Computed values

compound & symmetry & method & theoretical lowest direct bandgap [eV] \\
\hline
C9H8ClCoN3O3 & Cc & r²SCAN+rVV10 & 1.63 \\